First-principles data

crystal, system, functional, remark, result
reaction Ru(C2H5)Cp(CO)2* → Ru(cyclo[CCHCHCHCH])(C2H5)(CO)2* + H* on Ru(0001) precovered with 1.9 (Cp) per nm², 1.59 nm² cell, harmonic transition-state theory on r2SCAN+rVV10//rev-vdW-DF2, "the same calculation in rev-vdW-DF2 missed its lab check on clean surfaces' barriers; may be too fast, as any rise to the separated fragments isn't counted", log10(kf/s⁻¹) at 200 °C 11.6; log10(kf/s⁻¹) at 300 °C 11.8; log10(kf/s⁻¹) at 400 °C 11.9; decadic logarithm of the reactive sticking coefficient at 300 °C in the absence of blocking by the layer 0.0
the reaction NH2* → NH* + H* on Mo(321), -, harmonic transition-state theory on rev-vdW-DF2, this method missed its lab check on barriers, "log10(kf/s⁻¹) at 200 °C 3.6; log10(kf/s⁻¹) at 300 °C 5.3; log10(kf/s⁻¹) at 400 °C 6.4; common logarithm of the rate constant of the back reaction in s⁻¹ per site, at 300 °C and unit coverages 0.6"